Computed values

SOGGA gives a neutral indium-on-antimony antisite (site 1 of 2) in ordered InAs0.2Sb0.8 in C2/m (simulation box of 30 atoms) a near-Fermi-level density of states (DOS, window half-width ≈ 0.4 eV) of 0.514 states/eV per atom.
GGA-PBEsol predicts that a neutral palladium-site vacancy (site 5 of 5) in palladium copper antimonide (Pd12CuSb3) in P4/mmm (simulation box of 32 atoms) has a near-Fermi-level density of states (DOS, window half-width ≈ 0.4 eV) of 0.558 states/eV per atom.
vdW-DF3-opt2 predicts that intermetallic Pt2Sn3 in P6_3/mmc has a near-Fermi-level density of states (DOS, window half-width ≈ 0.4 eV) of 0.343 states/eV per atom.
HLE17 predicts that a gold-for-nickel substitution in calcium yttrium nickel silicide (CaYNi4Si4) in Cmmm (1 of 12 replaced) has a near-Fermi-level density of states (DOS, window half-width ≈ 0.4 eV) of 0.557 states/eV per atom.
DFT-LDA predicts that a neutral Ge vacancy in Mg2AgGeTe4 in I-42m (32-atom cell) has a near-Fermi-level density of states (DOS, window half-width ≈ 0.4 eV) of 0.201 states/eV per atom.
GGA-PBEsol predicts that an arsenic-for-silicon substitution (next to 4 Mo, 6 Si and 2 W) in tungsten titanium molybdenum silicide (W2TiMoSi4) in Pmm2 (1 of 16 replaced) has a near-Fermi-level density of states (DOS, window half-width ≈ 0.4 eV) of 0.535 states/eV per atom.
GGA-PBEsol predicts that a neutral gold self-interstitial in intermetallic InAu2Bi in Pm (simulation box of 24 atoms) has a near-Fermi-level density of states (DOS, window half-width ≈ 0.4 eV) of 0.357 states/eV per atom.
r2SCAN meta-GGA gives a chromium-for-tungsten substitution in tantalum tungsten vanadium carbide (TaWV2C4) in P2/m (1 of 4 replaced) (remark: doubtful: the cells may be in different spin or electronic states, so their differences needn't come from the stated change) a near-Fermi-level density of states (DOS, window half-width ≈ 0.4 eV) of 0.443 states/eV per atom.
r2SCAN+SOC predicts that a neutral tin self-interstitial in tin silicide (Sn3Si4) in C2/m (simulation box of 42 atoms) (remark: doubtful: the cell, or its vacuum, may be too small for this result) has a near-Fermi-level density of states (DOS, window half-width ≈ 0.4 eV) of 0.129 states/eV per atom.
r2SCAN+SOC predicts that a germanium-for-silicon substitution (4-fold site) in yttrium nickel aluminum silicide (Y2Ni4AlSi3) in C222 (1 of 9 replaced) has a near-Fermi-level density of states (DOS, window half-width ≈ 0.4 eV) of 0.561 states/eV per atom.
r2SCAN meta-GGA predicts that a neutral cobalt-on-copper antisite (next to 10 Co and 2 Cu) in intermetallic Co5NiCu2 in Pmm2 (simulation box of 32 atoms) has a near-Fermi-level density of states (DOS, window half-width ≈ 0.4 eV) of 0.842 states/eV per atom, a spin polarization near the Fermi level of -66.58 %, a total spin magnetic moment of the cell of 41.31 Bohr magnetons and a largest single-site spin moment (m_max) of 1.949 Bohr magnetons.
HISS predicts that a nitrogen-for-oxygen substitution in strontium titanium osmium oxide (Sr2TiOsO6) in Fm-3m (1 of 18 replaced) (remark: doubtful: the cells may be in different spin or electronic states, so their differences needn't come from the stated change) has a near-Fermi-level density of states (DOS, window half-width ≈ 0.4 eV) of 0.090 states/eV per atom.
r2SCAN meta-GGA gives a neutral silicon self-interstitial in barium gallium silicide (Ba5GaSi2) in I4/mcm (simulation box of 32 atoms) a near-Fermi-level density of states (DOS, window half-width ≈ 0.4 eV) of 0.724 states/eV per atom.
r2SCAN+rVV10 gives a manganese-for-nickel substitution (site 4 of 5) in intermetallic Co2Pd7Ni5 in P3m1 (with 20% manganese) a near-Fermi-level density of states (DOS, window half-width ≈ 0.4 eV) of 0.974 states/eV per atom, a spin polarization near the Fermi level of -62.60 %, a total spin magnetic moment of the cell of 13.4 Bohr magnetons and a largest single-site spin moment (m_max) of 3.871 Bohr magnetons.
optB86b-vdW predicts that a chromium-for-vanadium substitution in B2 RuV in Pm-3m (with 6.25% chromium) has a near-Fermi-level density of states (DOS, window half-width ≈ 0.4 eV) of 1.389 states/eV per atom, a spin polarization near the Fermi level of 7.46 %, a total spin magnetic moment of the cell of 5.097 Bohr magnetons and a largest single-site spin moment (m_max) of 2.508 Bohr magnetons.
GGA-PBEsol predicts that a chlorine-for-nitrogen substitution in Mn6CN2 in P-31m (1 of 6 replaced) has a near-Fermi-level density of states (DOS, window half-width ≈ 0.4 eV) of 0.912 states/eV per atom, a spin polarization near the Fermi level of 12.16 %, a total spin magnetic moment of the cell of 32.41 Bohr magnetons and a largest single-site spin moment (m_max) of 1.837 Bohr magnetons.